Crystal; Symmetry; Method; Remark; ΔE_mix vs. F-43m TiNiSi and F-43m TiNiGe [meV per atom]
Ti4Ni4SiGe3; P-43m; r2SCAN+rVV10; doubtful: it includes the strain energy of another functional's geometry; -0.348
GeNi4Si3Ti4; P-43m, #215; GGA-PBE; doubtful: it includes the strain energy of another functional's geometry; 0.424